First-principles data

Within GAM, Rb2AuF (space group R-3m) is found to have a compression modulus of 16 GPa.
Within PBEsol, SiO₂ (space group C2) (-1.5% uniaxial strain along [100]) is found to have an elastic strain energy of 0.681 meV/atom and a tension-positive uniaxial stress of -0.826 GPa.